Simulation summary

famatinite Cu3SbS4 (I-42m), In substituting for Cu (site 2 of 2), 1 in 12 / DFT-r2SCAN / substitution energy 0.08 eV
CoTeS, substitutional B on the S site in a sheet, 1 of 12 replaced / r²SCAN+SOC (remark: doubtful: it includes the strain energy of another functional's geometry) / substitution energy 2.49 eV
Cr3Ge (Pm-3n), Mn substituting for Ge, 1 in 8 / r²SCAN+rVV10 / substitution energy 1.02 eV
cubic perovskite BaZrO3, substitutional Cs on the Ba site, 1 of 8 replaced / PET-MAD-S 1.6+D3(BJ) (machine-learned potential) / substitution energy 3.88 eV
rhombohedral HfNb2WC3 (hafnium niobium tungsten carbide) (No. 160), substitutional Mo on the Nb site (3-fold site), 1 of 14 replaced / DFT-r2SCAN / substitution energy 0.47 eV
tetragonal Mg2TiIr5B2 (magnesium titanium iridium boride) (No. 127), substitutional Zr on the Ti site, 1 of 4 replaced / PET-MAD-S 1.6 (machine-learned potential) / substitution energy 0.63 eV
tetragonal Y2Sc3InN6 (yttrium scandium indium nitride) (No. 99), substitutional Cd on the In site, 1 of 4 replaced / DFT-r2SCAN (remark: doubtful) / substitution energy 1.30 eV
monoclinic Au3InBi2 intermetallic (No. 12), substitutional Zn on the In site, 1 of 6 replaced / DFT-r2SCAN (remark: doubtful: it includes the strain energy of another functional's geometry) / substitution energy 0.54 eV
monoclinic Ca2Pd6Sb (calcium palladium antimonide) (No. 12), substitutional Au on the Pd site (10-fold site), 1 of 24 replaced / MACE-MPA-0 (machine-learned potential) / substitution energy 0.06 eV
trigonal Ni2In3 intermetallic (No. 164), substitutional Pt on the Ni site, 1 of 12 replaced / DFT-HSE06 (remark: doubtful: it includes the strain energy of another functional's geometry) / substitution energy -0.92 eV
majindeite (Mg2Mo3O8), substitutional Bi on the Mo site, 1 of 6 replaced / SOGGA11 (remark: doubtful: it includes the strain energy of another functional's geometry) / substitution energy 5.19 eV
orthorhombic Sc6CoAg2 intermetallic (No. 38), substitutional Y on the Sc site (site 2 of 4), 1 of 18 replaced / MACE-MPA-0 (machine-learned potential) (remark: doubtful) / substitution energy 0.21 eV